Calculated properties

The reaction Al* + 3 F* + 2 Hhfac(g) → Al vacancy + AlF(hfac)2(g) + 2 HF(g) at a top Al atom (originally bonded to 3 F and 3 O) on fluorinated α-Al2O3(0001) with 10.2 F/nm² (1.37 nm² cell of a rebuilt version of the surface) was studied in ωB97M-V//r2SCAN+rVV10 (remark: r2SCAN+rVV10 missed its lab check on which materials etch; the starting site has a lower form; the surface has many rebuilt forms, and lower ones may exist), where its overall reaction energy, normalized per atom removed equals 3.50 eV.
Within rev-vdW-DF2//r2SCAN+rVV10, the reaction Zr* + 4 F* + pyridine(g) → Zr vacancy + ZrF4(py)(g) (py = pyridine) at a top Zr atom (originally bonded to 6 F) on β-ZrF4 (100) facet (cell area 1.54 nm²) (remark: not checked against measurements) is found to have an overall reaction energy, normalized per atom removed of 1.56 eV.
Within r2SCAN+rVV10, the reaction Hf* + 4 F* + Si(CH3)3(OCH3)(g) → Hf vacancy + HfF3(OCH3)(g) + SiF(CH3)3(g) at a top Hf atom (originally bonded to 6 F) on non-crystalline HfF4 (cell area 1.39 nm²) (remark: this method missed its lab check on which materials etch; one site of one small amorphous model) is found to have an overall reaction energy, normalized per atom removed of 2.81 eV.
The reaction Zn* + 2 F* + 2 Sn(acac)2(g) → Zn vacancy + Zn(acac)2(g) + 2 SnF(acac)(g) at a top Zn atom (originally bonded to 4 F and 1 O) on F-terminated wurtzite ZnO(10-10) with 11.9 F/nm² (cell area 1.34 nm²) was studied in r2SCAN+rVV10 (remark: this method missed its lab check on which materials etch; the surface is metastable, as it has a lower form), where its overall reaction energy, normalized per atom removed equals 1.20 eV.